DFT results

* initially bare wurtzite-structure ZnO(10-10) in which each of 0.7 O per nm² has been replaced by 2 Br, in-plane supercell area: 1.34 nm2: r²SCAN+rVV10 energy of the slab's highest occupied electronic state, with the vacuum level at zero -6.19 eV, lowest unoccupied state of the slab, referenced to the vacuum level -4.89 eV
* bare buckled-dimer Si(100), p(2×2) cell, following chlorine adsorption to 6.8 × 10¹⁴ cm⁻², in-plane supercell area: 1.18 nm2: HSE06//r²SCAN+rVV10 (remark: r2SCAN+rVV10 missed its lab check on level shifts) energy of the slab's highest occupied electronic state, with the vacuum level at zero -6.52 eV, lowest unoccupied state of the slab, referenced to the vacuum level -4.80 eV
* bare buckled-dimer Ge(100), p(2×2) cell, following oxygen adsorption to 9.4 × 10¹⁴ cm⁻², in-plane supercell area: 1.28 nm2: r²SCAN+rVV10 (remark: a rebuilt layer, which a real surface needn't reach; this method missed its lab check on level shifts) energy of the slab's highest occupied electronic state, with the vacuum level at zero -5.67 eV, lowest unoccupied state of the slab, referenced to the vacuum level -4.57 eV
* hydroxylated monoclinic ZrO2(-111), with 2.3 terminal OH, 2.3 bridging OH and 2.3 H2O per nm², reaction O-H* + HfCl4 → O-HfCl3* + HCl (first ligand exchange), computational cell spanning 1.33 nm^2: r²SCAN+rVV10 energy of the slab's highest occupied state with respect to vacuum after reaction and desorption of any gaseous byproduct -7.59 eV, vacuum-referenced LUMO level of the slab after the step and desorption of any gaseous product -3.14 eV, Δμ⊥ per cell after the step vs. the surface before it (positive outward, any gas product removed) -0.68 e Å